DFT results

Within r²SCAN+rVV10, the TlF3(010) [Pnma]/Ga2O3(100) [C2/m] interface is found to have a separation work of 0.551 J/m², a minimum atom–atom distance between film and substrate of 1.95 Å and a dipole-induced potential shift at the interface of 0.405 eV.
the Zn2V2O7(110) [C2/m]/MgSe(100) [Fm-3m] interface was studied in r²SCAN+rVV10, where its separation work equals 0.772 J/m², its minimum atom–atom distance between film and substrate equals 2.03 Å and its dipole-induced potential shift at the interface equals 0.498 eV.
the Ti2O(0001) [P-3m1]/NdGa2(10-11) [P6/mmm] interface, coincidence cell 2 was studied in r²SCAN+rVV10, where its separation work equals 2.90 J/m², its minimum atom–atom distance between film and substrate equals 2.56 Å and its ΔΦ (Ti2O relative to NdGa2) equals 0.656 eV.
Within r²SCAN+rVV10, the TiSi(210) [Pnma]/HfN(100) [Fm-3m] interface is found to have a separation work of 1.99 J/m², a minimum atom–atom distance between film and substrate of 2.17 Å and a ΔΦ (TiSi relative to HfN) of 2.29 eV.
the BiVO4(010) [C2/c]/Sb2Te3(0001) [R-3m] interface was studied in r²SCAN+rVV10, where its separation work equals 0.325 J/m², its minimum atom–atom distance between film and substrate equals 3.10 Å and its dipole-induced potential shift at the interface equals 0.377 eV.
Within r²SCAN+rVV10, the Ca2Sn(101) [Pnma]/ZnSiN2(100) [Pna21] interface is found to have a separation work of 2.00 J/m², a minimum atom–atom distance between film and substrate of 2.30 Å and a dipole-induced potential shift at the interface of -1.47 eV.
Within r²SCAN+rVV10, Pm-3m Ti3InN(110) on P63/mmc MoS2(0001) (remark: this method failed a lab check: work of separation) is found to have a separation work of 2.20 J/m².
the CdSe(0001)A [P63mc]/Al2O3(0001) [R-3c] interface, coincidence cell 2 was studied in r²SCAN+rVV10, where its separation work equals 1.06 J/m², its minimum atom–atom distance between film and substrate equals 2.40 Å and its dipole-induced potential shift at the interface equals 0.555 eV.
Within r²SCAN+rVV10, the TiN(100) [Fm-3m]/Cu3Al(021) [Pmmn] interface, coincidence cell 2 is found to have a separation work of 1.61 J/m², a minimum atom–atom distance between film and substrate of 2.08 Å and a ΔΦ (TiN relative to Cu3Al) of -1.95 eV.
Within r²SCAN+rVV10, R-3m Bi2Se3(0001) on P4/nmm BaHfN2(001) is found to have a separation work of 0.520 J/m², a minimum atom–atom distance between film and substrate of 3.33 Å and a dipole-induced potential shift at the interface of 2.22 eV.
the SrPd5(0001) [P6/mmm]/SiGe(110) [F-43m] interface was studied in r²SCAN+rVV10 (remark: this method failed a lab check: work of separation), where its separation work equals 3.88 J/m².
Rh(111) on a Ti-terminated PbTiO3(100) substrate was studied in r²SCAN+rVV10 (remark: this method failed a lab check: a work of adhesion's change between two substrates), where its ideal work of separation (W_sep) equals 1.70 J/m², its adhesion work (no more than twice the surface energy of the metal) equals 1.70 J/m² and its Young's contact angle equals 111 °.
the AgScO2(11-20) [R-3m]/TiO2(100) [P42/mnm] interface was studied in r²SCAN+rVV10, where its separation work equals 1.14 J/m², its minimum atom–atom distance between film and substrate equals 1.87 Å and its dipole-induced potential shift at the interface equals -2.13 eV.
the MoO2(100) [P42/mnm]/BaTe2(112) [I4/mcm] interface was studied in r²SCAN+rVV10 (remark: this method failed a lab check: work of separation), where its separation work equals 0.715 J/m².
Within r²SCAN+rVV10, the ZrSi(010) [Cmcm]/InN(11-20) [P63mc] interface (remark: this method failed a lab check: work of separation) is found to have a separation work of 2.03 J/m².
Within r²SCAN+rVV10, the SrMg2Sb2(10-11) [P-3m1]/BaZnF4(110) [Cmc21] interface is found to have a separation work of 0.939 J/m², a minimum atom–atom distance between film and substrate of 1.89 Å and a dipole-induced potential shift at the interface of 0.0526 eV.
the YPd3(111) [Pm-3m]/Ba3P2O8(0001) [R-3m] interface was studied in r²SCAN+rVV10 (remark: this method failed a lab check: work of separation), where its separation work equals 0.950 J/m².
Fm-3m ZrO2(110) on Imma Zn2SnO4(010) [spinel (110)], fit 3 was studied in r²SCAN+rVV10, where its separation work equals 2.65 J/m², its minimum atom–atom distance between film and substrate equals 2.01 Å and its dipole-induced potential shift at the interface equals -1.50 eV.
the KPrS2(10-14) [R-3m]/GeO2(100) [P42/mnm] interface was studied in r²SCAN+rVV10, where its separation work equals 0.815 J/m², its minimum atom–atom distance between film and substrate equals 2.35 Å and its dipole-induced potential shift at the interface equals -2.69 eV.
Within r²SCAN+rVV10, the GeTe(110) [Fm-3m]/TiNiSn(110) [F-43m] interface is found to have a separation work of 2.24 J/m², a minimum atom–atom distance between film and substrate of 2.50 Å and a dipole-induced potential shift at the interface of 0.307 eV.
Within r²SCAN+rVV10, the 4H SiC(11-20)/Sr2Sn(100) [Pnma] interface is found to have a separation work of 1.39 J/m², a minimum atom–atom distance between film and substrate of 2.63 Å and a dipole-induced potential shift at the interface of 2.33 eV.
Within r²SCAN+rVV10, the VIr3(110) [Pm-3m]/W(110) [Im-3m] interface is found to have a separation work of 5.94 J/m², a minimum atom–atom distance between film and substrate of 2.51 Å and a ΔΦ (VIr3 relative to W) of -0.298 eV.
the CuInS2(110) [I-42d]/MoO3(100) [Pnma] interface was studied in r²SCAN+rVV10, where its separation work equals 0.450 J/m², its minimum atom–atom distance between film and substrate equals 2.00 Å and its dipole-induced potential shift at the interface equals -1.37 eV.
Fm-3m Au(111) on I4/mcm CsN3(100) was studied in r²SCAN+rVV10 (remark: this method failed a lab check: work of separation), where its separation work equals 0.429 J/m².
Within r²SCAN+rVV10, the TiSe(10-10) [P63/mmc]/W2B(001) [I4/mcm] interface is found to have a separation work of 2.94 J/m², a minimum atom–atom distance between film and substrate of 2.48 Å and a ΔΦ (TiSe relative to W2B) of -1.14 eV.
Within r²SCAN+rVV10, the InGaZnO4(11-20) [R3m]/Bi2Te2Se(0001) [R-3m] interface is found to have a separation work of 0.414 J/m², a minimum atom–atom distance between film and substrate of 3.01 Å and a dipole-induced potential shift at the interface of 0.556 eV.
Within r²SCAN+rVV10, the NbTe2(20-1) [C2/m]/WSi2(001) [I4/mmm] interface is found to have a separation work of 0.990 J/m², a minimum atom–atom distance between film and substrate of 2.61 Å and a ΔΦ (NbTe2 relative to WSi2) of 0.374 eV.
Within r²SCAN+rVV10, R-3m Sb(01-15) on Fm-3m SrS(100) (remark: this method failed a lab check: work of separation) is found to have a separation work of 0.316 J/m².
the MgTiO3(01-12) [R-3]/HfSe3(001) [P21/m] interface was studied in r²SCAN+rVV10, where its separation work equals 0.376 J/m², its minimum atom–atom distance between film and substrate equals 3.03 Å and its dipole-induced potential shift at the interface equals 0.383 eV.
Within r²SCAN+rVV10, the TiRu(100) [Pm-3m]/TiC(100) [Fm-3m] interface, coincidence cell 2 is found to have a separation work of 3.38 J/m², a minimum atom–atom distance between film and substrate of 2.25 Å and a ΔΦ (TiRu relative to TiC) of -0.483 eV.
the MoC(10-10) [P-6m2]/SnF3(100) [Fm-3m] interface was studied in r²SCAN+rVV10 (remark: this method failed a lab check: work of separation), where its separation work equals 0.382 J/m².
Within r²SCAN+rVV10, the Xe(111) [Fm-3m]/BaAgP(11-20) [P63/mmc] interface, coincidence cell 3 is found to have a separation work of 0.200 J/m², a minimum atom–atom distance between film and substrate of 4.04 Å and a dipole-induced potential shift at the interface of -0.347 eV.